Calculated properties

[r²SCAN] amorphous In-Ga-O with In:Ga = 1:2, O atom (bonded to 2 In and 1 Ga; 3.75 Å from the defect) at interstitial H (charge -1; as H on metal; nearest metals In at 1.8 Å, In at 1.9 Å, Ga at 2.6 Å, Ga at 3.0 Å and Ga at 3.1 Å) (remark: such values missed their lab check; a learned potential made the glass; usually not the lowest form at this charge; includes a lasting rearrangement of the glass): quadrupole coupling C_Q of ¹⁷O = 5.24 MHz, field-gradient asymmetry η = 0.38
[PBEsol (partly with r2SCAN force constants) + T-matrix and Boltzmann transport] monoclinic Ga2O3, Ir atom occupying a Ga lattice site (IrGa), Ga(oct) site, charge state 0, [defect] = 1 × 10²⁰ cm⁻³ (remark: the same calculation in r2SCAN missed its lab check): mean phonon-defect scattering rate from the force-constant change alone (1.5 THz) = 0.59 ns⁻¹, mean phonon-defect scattering rate from the force-constant change alone (2 THz) = 2.2 ns⁻¹, mean phonon-defect scattering rate from the force-constant change alone (3 THz) = 11 ns⁻¹, mean phonon-defect scattering rate from the force-constant change alone (4 THz) = 27 ns⁻¹, mean phonon-defect scattering rate from the force-constant change alone (6 THz) = 51 ns⁻¹
[DD-PBE0] interstitial hydrogen in amorphous indium silicon oxide (In:Si = 5:1), 155-atom cell, configuration 2, Fermi energy at the conduction band edge, ½H2 reference (remark: a learned potential made the glass; the activation energy is too high, to judge by measurements on In-Ga-Zn oxides): lowest formation energy plus long-range migration barrier (charge +1) = 0.21 eV
[r2SCAN+rVV10 with HSE06 band edges] rhombohedral Bi2Se3 (R-3m), Ta on Bi's site, with the pure elements as reservoirs (remark: not checked against measurements): formation energy with Fermi level in mid gap = -1.00 eV, most stable charge with Fermi level in mid gap = 2 e
[HSE06 on r2SCAN geometries] a-In–Ga–Zn–O with cation ratio In:Ga:Zn = 1:4:1, O atom (bonded to 2 Ga and 1 Zn; 2.67 Å from the defect) at an O vacancy holding one H (charge -1; as H on metal; the missing O was bonded to 1 In, 1 Ga and 1 Zn; nearest metals Ga at 1.5 Å, In at 1.8 Å, Zn at 2.3 Å, In at 3.4 Å and Ga at 3.6 Å) (remark: such values missed their lab check; a learned potential made the glass; metals trap two of the electrons, and in HSE06 such forms are almost never as stable as charge +1): quadrupole coupling C_Q of ¹⁷O = 5.37 MHz
[binary-encounter-Bethe (BEB) theory on G0W0 levels//ωB97X-D3(BJ)] gaseous SbMe2Ph, name: dimethyl(phenyl)antimony (remark: this method missed its lab check): peak total electron-impact ionization cross section = 25.8 Å²
[r2SCAN+rVV10] Mn_6 on clean β-Mo2N(001), non-reacted adsorption configuration (remark: this method missed its lab check; rests on an intact structure that is metastable against reacting with the surface; the slab's magnetism may be an artefact): energy of the heaped or upright form less the flat-lying form = 0.73 eV
[PBE0-D3(BJ)/SMD//B3LYP-D4] the aqueous cleavage of the Mo-O bond of MoO2(OH)-OMoO2OH (a cluster model of MoO3) by F⁻, 4 further explicit waters, etchant at 1 mol/L, a path on which the metal first binds the new group (remark: this method missed its lab check; includes the metal's uptake of water; the metal may hold too few waters; forms with a further bridge, which can be much lower, were left out): Gibbs energy of the reactant complex relative to the separated reactants (25 °C) = -29.6 kJ/mol, Gibbs energy of the first transition state relative to the separated reactants (Mo-F forms and H transfer, 25 °C) = -32.8 kJ/mol, Gibbs energy of the intermediate relative to the separated reactants (with the bond whole and a new group other than water on the metal, 25 °C) = -48.9 kJ/mol, Gibbs energy of the second transition state relative to the separated reactants (Mo-O breaks and H transfer, 25 °C) = -21.1 kJ/mol, Gibbs energy of the product complex relative to the separated reactants (25 °C) = -28.8 kJ/mol
[r²SCAN] Ta2C (#164), vacancy-assisted Pd migration, Ta-site substitutional–vacancy pair, vacancy also on the Ta site (remark: this method missed its lab check): activation energy of diffusion at a fixed vacancy concentration = 2.57 eV
[B2GP-PLYP-D3(BJ)//ωB97X-D3(BJ)] gas-phase dissociative ionization e⁻ + MgCp(CF3) → Mg(CF3)⁺ + Cp + 2 e⁻ (remark: not checked against measurements): thermochemical threshold energy at 0 K = 11.20 eV
[LAK on r2SCAN geometries] a-In–Ga–Zn–O with cation ratio In:Ga:Zn = 2:3:1, O atom (bonded to 1 In and 2 Ga; 3.38 Å from the defect) at an O vacancy holding two H (charge +2; as one H on metal and a hydroxyl; the missing O was bonded to 2 In and 2 Ga; nearest metals Ga at 1.9 Å, Ga at 2.4 Å, In at 2.5 Å, In at 3.0 Å and In at 3.4 Å) (remark: such values missed their lab check; a learned potential made the glass): quadrupole coupling C_Q of ¹⁷O = 4.83 MHz
[harmonic transition-state theory on RPBE//rev-vdW-DF2] surface reaction CH3OH* → CH3* + OH* on Ir(111) precovered with 1.9 (Cp)/nm², cell cross-section 1.61 nm^2 (remark: the layer has a lower arrangement that the search missed): log10 of the forward rate constant in s⁻¹ (200 °C) = -10.7, log10 of the forward rate constant in s⁻¹ (300 °C) = -6.7, log10 of the forward rate constant in s⁻¹ (400 °C) = -3.9, log10 of the backward rate constant in s⁻¹ (300 °C, per site at unit coverages) = -3.7, log10 of the reaction probability per collision from the gas (300 °C, if the layer doesn't block it) = -22.2
[a mean-field microkinetic model on optB88-vdW//rev-vdW-DF2 (worse than guessing on published processes)] Rh(C2H4)2(acac)/NH3 thermal ALD process for Rh on Rh(100), doses: 10 Pa for 2 s then 100 Pa for 10 s, with 5 s purges, acac: acetylacetonate (remark: this model missed its lab check; the model has no sink for the precursor's carbon, so any that stays limits growth; saturation is unsure, as dense layers rebuild the surface; no growth of Rh, with solid C favoured; that may be false, as this functional puts deposition too far uphill): net Rh growth per cycle (100 °C) = 0.00 atoms/nm², net Rh growth per cycle (200 °C) = 0.00 atoms/nm², net Rh growth per cycle (300 °C) = 0.00 atoms/nm², net Rh growth per cycle (400 °C) = 0.060 atoms/nm²
[r2SCAN+rVV10] clean (-111) facet of m-HfO2, ligand transfer O* + GeF4 → O-GeF3* + F*, which hands F to a top Hf atom (originally bonded to 6 O), 1.31 nm^2 surface supercell (remark: the saddle covers only a later part of the step): F-Hf distance at the transition state (a bond that the reaction forms) = 1.98 Å, Ge-O distance at the transition state (a bond that the reaction forms) = 1.72 Å, Ge-F distance at the transition state (a bond that the reaction breaks) = 2.55 Å, lower bound on the transition state's imaginary frequency = 42 cm-1
[DD-r2SCAN] Si, Cd on a lattice site (CdSi), net spin moment: 1 μB for charge -1, 0 μB for charge -2 (remark: such values missed their lab check): relaxation energy (charge -1, from the geometry of charge -2) = 0.11 eV, Huang Rhys factor (charge -1, from the geometry of charge -2) = 5.1, effective phonon energy (charge -1, along the -1/-2 configuration coordinate) = 22 meV, relaxation energy (charge -2, from the geometry of charge -1) = 0.13 eV, Huang Rhys factor (charge -2, from the geometry of charge -1) = 5.6, effective phonon energy (charge -2, along the -1/-2 configuration coordinate) = 24 meV
[HSE06] α-quartz SiO2 (#154), complex formed by a S atom occupying an O lattice site and a missing O atom (SO–VO), charge +1, spin 1/2, about C1 symmetry, nucleus: S with 2 Si at 2.10 Å, part of the defect, 2.1 Å from the atom with the most spin (remark: this charge is never the stable one; the isotropic part lacks core polarization): principal ³³S hyperfine value (smallest in size) = 51.4 MHz, principal ³³S hyperfine value (middle in size) = 51.6 MHz, principal ³³S hyperfine value (largest in size) = 83.9 MHz
[r2SCAN+rVV10] β-Si3N4(0001) with 6.0 F and 6.0 NH per nm², etch step (*N)SiF3 + Cl(g) → *N• + SiClF3(g) (Cl• breaking the last Si-N back bond, from the Si side; once the site has reacted with 2 HF), 1.50 nm² cell: zero-point correction to the activation barrier (from the adsorbed state) = -0.04 eV
[r2SCAN on HSE06 geometries] AlN, complex formed by a Hf atom occupying an Al lattice site and a missing Al atom (HfAl–VAl), charge 0, spin 1, about Cs symmetry, nucleus: N with 3 Al at 1.87 to 1.89 Å, with the most spin, mean of 2 alike (remark: in a test radical the isotropic part was over 25% off the all-electron value): isotropic ¹⁴N hyperfine coupling a = 25.6 MHz, axial ¹⁴N hyperfine coupling b (A∥ = a + 2b) = 18.6 MHz
[HSE06] GaN, complex formed by a Mn atom occupying a Ga lattice site and a Sc atom occupying a Ga lattice site (MnGa–ScGa), charge +2, spin 1, about Cs symmetry, nucleus: Ga with 4 N at 1.92 to 2.04 Å, 3.2 Å from the atom with the most spin, mean of 2 alike (remark: the isotropic part lacks core polarization): principal ⁶⁹Ga hyperfine value (smallest in size) = 23.5 MHz, principal ⁶⁹Ga hyperfine value (middle in size) = 23.8 MHz, principal ⁶⁹Ga hyperfine value (largest in size) = 29.0 MHz
[harmonic transition-state theory on r2SCAN+rVV10//rev-vdW-DF2] the reaction Ru(hfac)2(CO)2* → Ru(hfac)(CO)2* + hfac* on Ru(0001) precovered with 3.8 NH per nm², 1.59 nm² cell, hfac: hexafluoroacetylacetonate (remark: the same calculation in rev-vdW-DF2 missed its lab check on clean surfaces' barriers; DFT didn't follow the whole path; may be too fast, as any rise to the separated fragments isn't counted): log10 of the forward rate constant in s⁻¹ (200 °C) = 6.1, log10 of the forward rate constant in s⁻¹ (300 °C) = 7.5, log10 of the forward rate constant in s⁻¹ (400 °C) = 8.5
[r²SCAN] A-type La2O3, native O interstitial (O_i), net spin moment: 1 μB for charge -1, 0 μB for charge -2 (remark: one charge is never the lowest (negative U); the host also self-traps holes; such energies were too low in their lab check): vertical photoionization energy (hole release from charge -1) = 2.20 eV
[r2SCAN molecular dynamics] H-modified Al(111) (29.0 H nm⁻² added to the bare surface), recoil ejection of Al from the surface, kick along the outward normal to the Al atom, which has 6 Al-H and 1 Al-Al bonds to the surface and lies 1.93 Å below the highest atom, 0.83 nm² cell at 0 K, one trajectory after a recoil of 6.317 eV, the departing fragment being the kicked atoms with any ligands that hung on them, less any that have broken away: magnetic moment within the departing fragment's atomic spheres (at 87.12 fs) = 0.00 μB, magnetic moment within the departing fragment's atomic spheres (at 118.08 fs) = 0.00 μB, magnetic moment within the departing fragment's atomic spheres (at 161.26 fs) = 0.00 μB
[TASK] an O vacancy near the interface of HfSiO4 on Si(001), 2.9 Å into the amorphous HfSiO4 from interface 2, the lower (001) face of Si against HfSiO4, at a site bonded to 3 Hf (remark: one site in one model; shallow levels aren't counted; includes a wider rearrangement of the stack; a lower structure may be missing): stable charge with the Fermi level at the VBM of Si = 2 e, stable charge with the Fermi level at the CBM of Si = 0.00 e
[r2SCAN+rVV10] short-circuited TaN(111)/Hf0.5Zr0.5O2(001)/TaN(111) capacitor with a polar Pca2_1 film and Ta-terminated electrodes, 8 cation planes thick, ordered alloy, rock-salt TaN strained to fit the film, abrupt single-domain model, polarization counted from cubic fluorite, with 1/2 H added for each outermost cation at its top interface, polarized away from the top interface, at the interface that the polarization points away from (remark: not checked against measurements): greatest height of the film's O beyond its outermost cations = 1.66 Å
[HSE06 on r2SCAN geometries] GaP (#216), In_Ga at the P core of the 90° Shockley partial dislocation, Burgers vector 1/6⟨112⟩, line along ⟨110⟩, glide plane (111), core structure: glide set, with the double-period reconstruction, one defect per 15.4 Å of line (remark: the same calculation in r2SCAN missed its lab check in Si; the core shifts or is rebuilt, so it depends on the defects' spacing; includes the potential of a charged line, which depends on the cell): binding energy to the dislocation (positive if they attract, Fermi level at mid-gap, charge -2 at the core and 0 in the bulk) = 0.45 eV
[r²SCAN] Ni-doped Ag Σ5 (210)[001] symmetric tilt grain boundary (fcc), solute swapped for an Ag atom 2.2 Å from the plane of the boundary, one per 0.75 nm² of boundary area (remark: this method missed its lab check): segregation energy from a substitutional site in bulk Ag (negative if bound) = -0.03 eV
[ωB97M-V/C-PCM//B3LYP-D4] aqueous-phase scission of the yttrium–oxygen bond in Y(OH)F(H2O)-OY(OH)2(H2O) (a molecular model for Y2O3) by H2O2 (whose oxygen–oxygen bond stays intact), plus 3 explicit H2O, etchant conc. 1 M, route beginning with attachment of the incoming group to the metal (remark: this method missed its lab check; the change with temperature is unreliable; the metal has fewer neighbors than in many solids, so may react far more easily than its film; the metal may hold too few waters; ωB97M-V's barriers on metals are below measured ones; forms with a further bridge, which can be much lower, were left out): log10 of the Eyring rate per bond in s⁻¹ (80 °C, 1 mol/L of etchant) = 4.1
[r2SCAN-D4//ωB97X-D3(BJ)] an intermediate of the gas-phase ligand exchange Ni(Me-amd)2 + AlH3 → NiH(Me-amd) + AlH2(Me-amd), singlet, with both the old and the new bonds; Me-amd: N,N'-dimethylacetamidinate (remark: not checked against measurements; spin-contaminated): enthalpy at 298 K relative to the separated reactants = -235.4 kJ/mol
[DD-RSH-CAM] alpha-TeO2, interstitial Zn (Zn_i) (remark: a lower state may be missing; this method missed its lab check): lowest stable charge = -2 e
[BEEF-vdW on rev-vdW-DF2 geometries] hydroxylated α-Al2O3(1-102), with 4.1 terminal OH and 4.1 bridging OH per nm², ordered monolayer of the silanetriol C4H12O3Si (O-H* + R-Si(OH)3 → O-Si(OH)2R* + H2O, R = butyl), 4.11 molecules per nm², 1 per cell (remark: not checked against measurements; the silanes aren't cross-linked): reaction energy per molecule (from the uncoated surface and the gas, negative if favourable) = -1.55 eV
[r²SCAN] amorphous In-Zn-O with In:Zn = 2:1, In atom (bonded to 6 O; to 5 O without the defect; 3.55 Å from the defect) at an O vacancy with one H 2.8 Å away (charge -1; as H on metal; the missing O was bonded to 3 In; the metals nearest to the vacant site are In at 1.4 Å, Zn at 2.0 Å, Zn at 2.4 Å, In at 2.5 Å and Zn at 3.2 Å) (remark: not checked against measurements; a learned potential made the glass; the structure isn't a minimum in HSE06; it may ionize in a larger cell; metals trap two of the electrons, and in HSE06 such forms are almost never as stable as charge +1; without the cell's charged background, about 0.2 eV higher per unit of positive charge; with the core hole its sign may differ): initial-state In 1s binding-energy shift (relative to its element's mean in the defect-free film) = -0.03 eV, initial-state In 1s binding-energy shift (relative to the same atom without the defect) = -0.06 eV
[r2SCAN ΔSCF on r2SCAN+rVV10 geometries] clean Cu(100) surface, Cl atom (bonded to Si, and to Cu of the surface) of intact adsorbed SiMe3Cl, adsorbed at an areal density of 0.99/nm² (remark: not checked against measurements): core-level Cl 2p3/2 binding-energy shift (relative to Cl bonded to Si in gaseous SiMe3Cl, after adding the adsorbate-free surface's work function) = -0.80 eV, initial-state part of the Cl 2p3/2 shift (relative to Cl bonded to Si in gaseous SiMe3Cl, after adding the adsorbate-free surface's work function) = 1.49 eV, final-state (screening) part of the Cl 2p3/2 shift (relative to Cl bonded to Si in gaseous SiMe3Cl, after adding the adsorbate-free surface's work function) = -2.29 eV